rutile SnO$_2$ (P4$_2$/mnm), Mo on the Sn site ($\mathrm{Mo_{Sn}}$); the study of a defect in HSE06 (with r²SCAN's lattice and size correction); HSE06 donor charge transition level below the conduction band minimum: 0.18 eV; deepest defect energy level above the VBM or below the CBM, whichever is closer (DFT-HSE06): 1.14 eV